{"compound": "CsMgF3", "space_group": "Pm-3m", "method": "PBE0", "calculated band gap Eg [eV]": 9.77}
{"compound": "triclinic Li₃ZnAlS₄", "space_group": "P1", "method": "r²SCANh", "calculated band gap Eg [eV]": 4.73}